Calculations on the (010) surface of orthorhombic MgSiN2 (Pna21) with r2SCAN yield a γ_surf of 2.16 J/m².
With r2SCAN, we obtain for a (11-28) slab of WZrC2 (P6_3/mmc, no. 194) an E_vac − EF of 3.64 eV.
Calculations on SnTi2N (Cmcm, no. 63) with r2SCAN yield a magnetic moment of 0.00 μB per atom.
With PBEsol, we obtain for NiPdPb3 (Pnma) a magnetic moment of 0.00 μB per atom.